When a lattice N atom given an initial recoil energy in Al1 N1 [P63mc, hexagonal] (wurtzite structure, bonded to 4 Al, 192-atom cell at 0 K, kicked along [0.11 0.08 -0.19 -1], 10° from pointing at a bonded neighbour, on a line that passes 0.3 Å from the Al atom 1.9 Å ahead, one trajectory after a recoil of 51.4 eV) is calculated with r²SCAN molecular dynamics, the displacement of the primary knock-on atom from its lattice site at 2.54 fs is 0.66 Å, the displacement of the primary knock-on atom from its lattice site at 3.41 fs is 0.85 Å, the displacement of the primary knock-on atom from its lattice site at 5.44 fs is 1.08 Å, the displacement of the primary knock-on atom from its lattice site at 8.32 fs is 1.08 Å, the displacement of the primary knock-on atom from its lattice site at 12.07 fs is 1.12 Å and the displacement of the primary knock-on atom from its lattice site at 17.76 fs is 1.36 Å.
We ran r²SCAN on a single Mg interstitial in amorphous sp² BN (charge +2, Fermi level at mid-gap, mean over cells' lowest sites) (remark: not checked against measurements; the glass is a bond-switching model; the glass settled further in some cells) and found that its solution energy with bulk magnesium as the reference state is -0.16 eV and its dissolution energy with respect to a free Mg atom is -1.87 eV.